Simulation summary

formula	space group	case	functional	remark	result	expt.
Ca₂AlTaO₆	R3̄, No. 148	-	MACE-MPA-0+D3(BJ) (machine-learned potential)	-	V/N 11.2 Å³/atom	-
Y₆ZnGeN₈	P4̄2m, No. 111	-	DFT-PBEsol	-	ΔHf -1.09 eV per atom	-
Sn2S3Te	P-3m1	+1% biaxial strain in the (0001) plane, other dimensions held	r2SCAN+D3(BJ)	-	calculated band gap 0.77 eV	-
DyAg₃Ga₂	P6/mmm, No. 191	-	MACE-MPA-0 (machine-learned potential)	-	V/N 19.8 Å³/atom	-
Ag₆InSb	P6̄m2, No. 187	-	DFT-PBEsol	-	density of states within about 0.2 eV of the Fermi energy 0.262 states/eV per atom	-
Al₄N₃As	R3̄m, No. 166	-	DFT-PBEsol	without LO-TO splitting	highest optical phonon frequency at Γ 752 1/cm	-
CsCl-type FeSi	-	+1% equibiaxial strain in (110)	DFT-PBEsol	-	strain energy 2.624 meV atom⁻¹; ⟨σ∥⟩ (tension positive) 4.093 GPa	-
rhombohedral BaTiO₃	-	-	DFT-PBEsol	-	calculated band gap 2.32 eV	BaTiO3 (tetragonal, P4mm): band gap = 3.2 eV (approximate)